harmonic transition-state theory on rev-vdW-DF2 predicts that the reaction Rh(EtCp)* + O* → Rh* + cyclo[C(CH2CH3)(O)CHCHCHCH]* on Rh(211) (remark: this method missed its lab check on barriers; an adsorbate's ring lies on the surface, and has nearly left its metal; the saddle is only one stage's, and another may be higher; DFT didn't follow the whole path) has a log10 of the forward rate constant in s⁻¹ (200 °C, per site at unit coverages) of -9.5, a log10 of the forward rate constant in s⁻¹ (300 °C, per site at unit coverages) of -5.7 and a log10 of the forward rate constant in s⁻¹ (400 °C, per site at unit coverages) of -3.0.
harmonic transition-state theory on RPBE//rev-vdW-DF2 gives Ir(100): cyclo[C(CH2CH3)(O)CHCHCHCH]* → cyclo[C(CH2CH3)(O)CHCCHCH]* + H* a log10 of the forward rate constant in s⁻¹ (200 °C) of 4.7, a log10 of the forward rate constant in s⁻¹ (300 °C) of 6.2, a log10 of the forward rate constant in s⁻¹ (400 °C) of 7.3 and a log10 of the backward rate constant in s⁻¹ (300 °C, per site at unit coverages) of 8.1.
harmonic transition-state theory on rev-vdW-DF2 predicts that the reaction Ru(C2H5)Cp(CO)2* → Ru(CH3CH)Cp(CO)2* + H* on Ru(0001) precovered with 5.0 O per nm² (1.59 nm² cell) (remark: this method missed its lab check on clean surfaces' barriers; may be too fast, as any rise to the separated fragments isn't counted) has a log10 of the forward rate constant in s⁻¹ (200 °C) of 8.7, a log10 of the forward rate constant in s⁻¹ (300 °C) of 9.4 and a log10 of the forward rate constant in s⁻¹ (400 °C) of 9.8.